DFT results

amorphous In-Ga-Zn-O (In:Ga:Zn = 1:1:2), O atom (bonded to 1 In, 1 Ga and 1 Zn at 1.83 to 2.10 Å), melt-quench model no. 2, without defects
functional: r2SCAN with semicore states
remark: such values missed their lab check; a learned potential made the glass; the sign means little, as η is near 1
quadrupole coupling C_Q of ¹⁷O: -3.80 MHz

low-density amorphous InGaZnO4 (4.75 g/cm³), O atom (bonded to 2 In and 2 Zn; 2.89 Å from the defect) at an O vacancy (charge 0; the missing O was bonded to 2 In, 1 Ga and 1 Zn; nearest metals Zn at 1.8 Å, Ga at 1.9 Å, In at 2.6 Å, In at 2.6 Å and Ga at 3.3 Å)
functional: r²SCAN
remark: such values missed their lab check; a learned potential made the glass
quadrupole coupling C_Q of ¹⁷O: -2.87 MHz
field-gradient asymmetry η: 0.61

amorphous In-Ga-Zn-O (In:Ga:Zn = 2:1:2), O atom (bonded to 3 In and 1 Ga; 2.99 Å from the defect) at an O vacancy holding one H (charge -1; as H on metal; the missing O was bonded to 1 In, 1 Ga and 1 Zn; nearest metals Ga at 1.9 Å, Zn at 1.9 Å, In at 2.2 Å, In at 3.5 Å and Ga at 3.5 Å)
functional: LAK on r2SCAN geometries
remark: such values missed their lab check; a learned potential made the glass; it may ionize in a larger cell; metals trap two of the electrons, and in HSE06 such forms are almost never as stable as charge +1
quadrupole coupling C_Q of ¹⁷O: 2.82 MHz

amorphous In-Zn oxide (In:Zn = 1:1), O atom (bonded to 2 In and 2 Zn at 2.02 to 2.34 Å), defect-free, quenched sample 3
functional: r2SCAN with semicore states
remark: such values missed their lab check; a learned potential made the glass
quadrupole coupling C_Q of ¹⁷O: -2.64 MHz

amorphous In-Ga-Zn oxide (In:Ga:Zn = 2:1:1), O atom (bonded to 2 In, 1 Ga and 1 Zn; 3.63 Å from the defect) at interstitial H (charge -1; as a hydroxyl; nearest metals Zn at 2.1 Å, Zn at 2.3 Å, Ga at 2.3 Å, In at 2.7 Å and In at 3.0 Å)
functional: HSE06 on r2SCAN geometries
remark: such values missed their lab check; a learned potential made the glass; it may ionize in a larger cell; metals trap two of the electrons, and in HSE06 such forms are almost never as stable as charge +1
quadrupole coupling C_Q of ¹⁷O: -2.44 MHz

amorphous In-Ga-Zn-O (In:Ga:Zn = 1:2:1), O atom (bonded to 1 In, 1 Ga and 1 Zn; 2.92 Å from the defect) at an O vacancy holding one H (charge -1; as H on metal; the missing O was bonded to 1 Ga and 3 Zn; nearest metals Zn at 1.7 Å, Zn at 1.8 Å, Zn at 2.3 Å, Ga at 2.8 Å and In at 3.5 Å)
functional: LAK on r2SCAN geometries
remark: such values missed their lab check; a learned potential made the glass; metals trap two of the electrons, and in HSE06 such forms are almost never as stable as charge +1
quadrupole coupling C_Q of ¹⁷O: 4.98 MHz

amorphous In-Ga-Zn oxide (In:Ga:Zn = 5:1:3), O atom (bonded to 3 In and 1 Zn; 3.70 Å from the defect) at interstitial H (charge +1; as a hydroxyl; nearest metals In at 2.5 Å, In at 2.5 Å, In at 3.0 Å, In at 3.0 Å and In at 3.0 Å)
functional: LAK on r2SCAN geometries
remark: such values missed their lab check; a learned potential made the glass
quadrupole coupling C_Q of ¹⁷O: -1.15 MHz

amorphous In-Ga-Zn-O (In:Ga:Zn = 3:1:2), O atom (bonded to 1 Ga and 3 Zn; 3.61 Å from the defect) at interstitial H (charge -1; as a hydroxyl; nearest metals In at 2.4 Å, In at 2.5 Å, Ga at 2.6 Å, Zn at 2.7 Å and Zn at 2.8 Å)
functional: HSE06 on r2SCAN geometries
remark: such values missed their lab check; a learned potential made the glass; metals trap two of the electrons, and in HSE06 such forms are almost never as stable as charge +1
quadrupole coupling C_Q of ¹⁷O: -3.78 MHz

amorphous Ga-Zn oxide (Ga:Zn = 1:1), O atom (neighbours Ga at 1.85 Å (which has 3 O), Ga at 1.88 Å (4 O), Zn at 1.92 Å (3 O); 2.8 Å from the defect) at an O vacancy (charge 0; the missing O was bonded to 2 Ga and 2 Zn; nearest metals Zn at 1.7 Å, Ga at 1.8 Å, Ga at 1.8 Å, Zn at 2.6 Å and Zn at 3.1 Å)
functional: HSE06 on r2SCAN geometries
remark: such values missed their lab check; a learned potential made the glass
quadrupole coupling C_Q of ¹⁷O: 6.54 MHz
field-gradient asymmetry η: 0.47

amorphous In-Ga-O with In:Ga = 2:1, O atom (bonded to 2 In and 1 Ga; 3.92 Å from the defect) at interstitial H (charge +1; as a hydroxyl; nearest metals Ga at 2.5 Å, Ga at 2.6 Å, In at 2.7 Å, In at 2.8 Å and In at 2.9 Å)
functional: LAK on r2SCAN geometries
remark: such values missed their lab check; a learned potential made the glass
quadrupole coupling C_Q of ¹⁷O: 4.66 MHz

amorphous In-Ga-Zn-O (In:Ga:Zn = 1:3:2), O atom (bonded to 1 In and 2 Ga; 2.46 Å from the defect) at an O vacancy (charge 0; the missing O was bonded to 1 In and 3 Ga; nearest metals Ga at 1.4 Å, Ga at 1.5 Å, Ga at 2.4 Å, In at 2.4 Å and Ga at 3.2 Å)
functional: HSE06 on r2SCAN geometries
remark: such values missed their lab check; a learned potential made the glass
quadrupole coupling C_Q of ¹⁷O: 4.81 MHz

amorphous In-Zn-O with In:Zn = 2:1, O atom (bonded to 4 In; 2.73 Å from the defect) at interstitial H (charge +1; as a hydroxyl; nearest metals Zn at 2.3 Å, In at 2.6 Å, In at 2.6 Å, Zn at 2.6 Å and In at 2.9 Å)
functional: LAK on r2SCAN geometries
remark: such values missed their lab check; a learned potential made the glass
quadrupole coupling C_Q of ¹⁷O: 1.73 MHz

amorphous In-Ga-Zn-O (In:Ga:Zn = 4:2:3), O atom (bonded to 1 In, 2 Ga and 1 Zn; 2.98 Å from the defect) at an O vacancy holding one H (charge -1; as H on metal; the missing O was bonded to 2 In and 1 Ga; nearest metals Ga at 1.7 Å, In at 2.1 Å, Zn at 2.7 Å, In at 3.4 Å and Zn at 3.5 Å)
functional: HSE06 on r2SCAN geometries
remark: such values missed their lab check; a learned potential made the glass; it may ionize in a larger cell; metals trap two of the electrons, and in HSE06 such forms are almost never as stable as charge +1; includes a lasting rearrangement of the glass
quadrupole coupling C_Q of ¹⁷O: -2.16 MHz

amorphous In-Ga-Zn-O (In:Ga:Zn = 2:3:1), O atom (bonded to 3 In and 1 Zn; 3.36 Å from the defect) at an O vacancy (charge 0; the missing O was bonded to 1 In and 2 Ga; nearest metals In at 1.4 Å, Ga at 2.0 Å, Ga at 2.5 Å, Zn at 3.5 Å and Ga at 3.5 Å)
functional: r²SCAN
remark: such values missed their lab check; a learned potential made the glass
quadrupole coupling C_Q of ¹⁷O: 1.03 MHz
field-gradient asymmetry η: 0.38

amorphous In-Ga-Zn-O (In:Ga:Zn = 5:1:6), O atom (bonded to 3 In and 1 Zn; 2.58 Å from the defect) at an O vacancy holding one H (charge +1; as H on metal; the missing O was bonded to 1 In, 1 Ga and 1 Zn; nearest metals Zn at 1.8 Å, Ga at 2.0 Å, In at 2.7 Å, Zn at 3.3 Å and Zn at 3.4 Å)
functional: r²SCAN
remark: such values missed their lab check; a learned potential made the glass
quadrupole coupling C_Q of ¹⁷O: -1.36 MHz
field-gradient asymmetry η: 0.78

amorphous In-Ga-O with In:Ga = 1:1, O atom (bonded to 2 In and 1 Ga; 3.09 Å from the defect) at an O vacancy holding one H (charge -1; as H on metal; the missing O was bonded to 3 In and 1 Ga; nearest metals In at 2.0 Å, Ga at 2.1 Å, In at 2.2 Å, In at 2.4 Å and Ga at 3.2 Å)
functional: HSE06 on r2SCAN geometries
remark: such values missed their lab check; a learned potential made the glass; it may ionize in a larger cell; metals trap two of the electrons, and in HSE06 such forms are almost never as stable as charge +1
quadrupole coupling C_Q of ¹⁷O: 5.82 MHz

amorphous In-Ga-O with In:Ga = 1:5, O atom (bonded to 3 Ga at 1.86 to 1.89 Å), melt-quench model no. 1, without defects
functional: LAK on r2SCAN geometries
remark: such values missed their lab check; a learned potential made the glass
quadrupole coupling C_Q of ¹⁷O: 4.67 MHz

amorphous In2O3, O atom (bonded to 4 In; 3.68 Å from the defect) at interstitial H (charge +1; as a hydroxyl; nearest metals In at 2.5 Å, In at 2.5 Å, In at 2.6 Å, In at 2.7 Å and In at 2.8 Å)
functional: LAK on r2SCAN geometries
remark: such values missed their lab check; a learned potential made the glass
quadrupole coupling C_Q of ¹⁷O: -2.06 MHz

amorphous Ga-Zn oxide (Ga:Zn = 2:1), O atom (bonded to 1 Ga and 2 Zn; 3.49 Å from the defect) at interstitial H (charge -1; as a hydroxyl; nearest metals Ga at 2.5 Å, Ga at 2.5 Å, Zn at 2.9 Å, Ga at 3.0 Å and Ga at 3.2 Å)
functional: HSE06 on r2SCAN geometries
remark: such values missed their lab check; a learned potential made the glass; metals trap two of the electrons, and in HSE06 such forms are almost never as stable as charge +1; includes a lasting rearrangement of the glass; the sign means little, as η is near 1
quadrupole coupling C_Q of ¹⁷O: 4.49 MHz

amorphous In-Ga-Zn-O (In:Ga:Zn = 2:2:1), O atom (bonded to 1 In, 1 Ga and 2 Zn at 1.91 to 2.08 Å), melt-quench model no. 2, without defects
functional: r2SCAN with semicore states
remark: such values missed their lab check; a learned potential made the glass
quadrupole coupling C_Q of ¹⁷O: -1.88 MHz

amorphous In-Ga-Zn-O (In:Ga:Zn = 4:1:1), O atom (bonded to 2 In and 2 Zn; 3.56 Å from the defect) at interstitial H (charge +1; as a hydroxyl; nearest metals In at 2.6 Å, In at 2.6 Å, In at 2.7 Å, In at 3.2 Å and In at 3.5 Å)
functional: HSE06 on r2SCAN geometries
remark: such values missed their lab check; a learned potential made the glass; the structure isn't a minimum in HSE06
quadrupole coupling C_Q of ¹⁷O: -2.73 MHz

amorphous In-Zn-O with In:Zn = 1:5, O atom (bonded to 4 Zn; 3.11 Å from the defect) at an O vacancy holding one H (charge -1; as H on metal; the missing O was bonded to 1 In and 3 Zn; nearest metals Zn at 1.8 Å, Zn at 2.2 Å, In at 2.3 Å, Zn at 2.5 Å and Zn at 3.1 Å)
functional: r²SCAN
remark: such values missed their lab check; a learned potential made the glass; it may ionize in a larger cell; metals trap two of the electrons, and in HSE06 such forms are almost never as stable as charge +1
quadrupole coupling C_Q of ¹⁷O: 1.51 MHz
field-gradient asymmetry η: 0.58

amorphous In-Zn-O with In:Zn = 1:2, O atom (bonded to 2 In and 2 Zn at 1.94 to 2.20 Å), melt-quench model no. 2, without defects
functional: HSE06 on r2SCAN geometries
remark: such values missed their lab check; a learned potential made the glass; the sign means little, as η is near 1
quadrupole coupling C_Q of ¹⁷O: -1.40 MHz

amorphous In-Ga-Zn-O (In:Ga:Zn = 10:1:1), O atom (bonded to 3 In and 1 Ga; 3.80 Å from the defect) at an O vacancy holding two H (charge 0; as two H on metals; the missing O was bonded to 4 In; nearest metals In at 2.1 Å, In at 2.2 Å, In at 2.3 Å, In at 2.3 Å and In at 3.4 Å)
functional: r²SCAN
remark: such values missed their lab check; a learned potential made the glass
quadrupole coupling C_Q of ¹⁷O: -1.47 MHz
field-gradient asymmetry η: 0.57

amorphous Ga-Zn oxide (Ga:Zn = 1:5), O atom (bonded to 2 Ga and 1 Zn; 2.97 Å from the defect) at an O vacancy holding one H (charge +1; as H on metal; the missing O was bonded to 1 Ga and 2 Zn; nearest metals Ga at 1.9 Å, Zn at 2.0 Å, Zn at 2.6 Å, Zn at 2.8 Å and Zn at 2.9 Å)
functional: r²SCAN
remark: such values missed their lab check; a learned potential made the glass; includes a lasting rearrangement of the glass
quadrupole coupling C_Q of ¹⁷O: 4.89 MHz
field-gradient asymmetry η: 0.52

amorphous In-Zn-O with In:Zn = 1:3, O atom (bonded to 2 In and 1 Zn at 1.95 to 2.13 Å), melt-quench model no. 3, without defects
functional: r2SCAN with semicore states
remark: such values missed their lab check; a learned potential made the glass
quadrupole coupling C_Q of ¹⁷O: -3.35 MHz

amorphous In-Ga-Zn-O (In:Ga:Zn = 3:2:1), O atom (bonded to 2 In and 1 Ga; 3.26 Å from the defect) at an O vacancy holding one H (charge +1; as H on metal; the missing O was bonded to 3 In and 1 Ga; nearest metals In at 1.9 Å, In at 2.2 Å, In at 2.6 Å, Ga at 2.7 Å and In at 3.8 Å)
functional: HSE06 on r2SCAN geometries
remark: such values missed their lab check; a learned potential made the glass
quadrupole coupling C_Q of ¹⁷O: 6.43 MHz

amorphous In-Ga-Zn-O (In:Ga:Zn = 1:3:6), O atom (bonded to 3 Zn; to 1 In and 2 Zn without the defect; 2.94 Å from the defect) at an O vacancy holding one H (charge -1; as H on metal; the missing O was bonded to 1 In, 1 Ga and 2 Zn; nearest metals Ga at 1.9 Å, Zn at 2.0 Å, Zn at 2.3 Å, In at 2.9 Å and Zn at 3.5 Å)
functional: r²SCAN
remark: such values missed their lab check; a learned potential made the glass; it may ionize in a larger cell; metals trap two of the electrons, and in HSE06 such forms are almost never as stable as charge +1
quadrupole coupling C_Q of ¹⁷O: 5.17 MHz
field-gradient asymmetry η: 0.71

amorphous In-Ga-O with In:Ga = 3:1, O atom (bonded to 4 In; 3.37 Å from the defect) at interstitial H (charge +1; as a hydroxyl; nearest metals In at 2.6 Å, In at 2.7 Å, In at 2.8 Å, In at 2.9 Å and In at 3.0 Å)
functional: HSE06 on r2SCAN geometries
remark: such values missed their lab check; a learned potential made the glass; includes a lasting rearrangement of the glass
quadrupole coupling C_Q of ¹⁷O: -1.96 MHz